Simulation summary

Formula, Symmetry, Theory, Result
La5AlTe4, I4/m, r2SCAN+rVV10, zz component of the Al electric-field-gradient tensor in its principal axis system 0.81 ×10²¹ V/m²; asymmetry parameter of the electric field gradient at Al 0.00; magnitude of C_Q(Al) 2.89 MHz; maximum aluminum nuclear quadrupole resonance (NQR) frequency 0.867 MHz; zz component of the Te electric-field-gradient tensor in its principal axis system 3.54 ×10²¹ V/m²; asymmetry parameter of the electric field gradient at Te 0.42
ZnNiMoO(PO4)2, Pnma, r2SCAN+U, zz component of the Zn electric-field-gradient tensor in its principal axis system 2.16 ×10²¹ V/m²; asymmetry parameter of the electric field gradient at Zn 0.19; magnitude of C_Q(Zn) 6.38 MHz; maximum zinc nuclear quadrupole resonance (NQR) frequency 1.90 MHz; zz component of the Ni electric-field-gradient tensor in its principal axis system 1.92 ×10²¹ V/m²; asymmetry parameter of the electric field gradient at Ni 0.18
Pd4InSn, C2/m, r²SCAN, zz component of the In electric-field-gradient tensor in its principal axis system -3.52 ×10²¹ V/m²; asymmetry parameter of the electric field gradient at In 0.88; magnitude of C_Q(In) 65.7 MHz; maximum indium nuclear quadrupole resonance (NQR) frequency 10.2 MHz; zz component of the Sn electric-field-gradient tensor in its principal axis system 3.34 ×10²¹ V/m²; asymmetry parameter of the electric field gradient at Sn 0.95
Zr4CoCu, P4/mcc, r²SCAN, zz component of the Zr electric-field-gradient tensor in its principal axis system 7.22 ×10²¹ V/m²; asymmetry parameter of the electric field gradient at Zr 0.93; magnitude of C_Q(Zr) 30.7 MHz; maximum zirconium nuclear quadrupole resonance (NQR) frequency 8.22 MHz; zz component of the Co electric-field-gradient tensor in its principal axis system -2.51 ×10²¹ V/m²; asymmetry parameter of the electric field gradient at Co 0.00